First-principles data

Formula	System	Functional	Remark	ΔBE(C 1s) vs. C bonded to H, 2 C and Mg in MgCp2(g) [eV]	Initial-state effect on the C 1s BE shift relative to the C atom bonded to H, 2 C and Mg in MgCp2 vapor [eV]	Core-hole screening (final-state) term of the C 1s shift relative to C bonded to H, 2 C and Mg in gaseous bis(cyclopentadienyl)magnesium [eV]
amorphous Al2O3 surface at a coverage of 7.2 F atoms per nm²	C atom (bonded to H, 2 C and Mg; C-C 1.40 to 1.43 Å, C-Mg 2.42 Å) of intact adsorbed MgCp2, adsorbed at a surface density of 0.90 × 10¹⁴ per cm²	r2SCAN ΔSCF on r2SCAN+rVV10 geometries	not checked against measurements; one small patch, and a learned potential made the glass; the surface is metastable, as it has a lower form; partly dissociated, with a bond stretched by over 18%; a bond of the surface opens	0.85	1.55	-0.70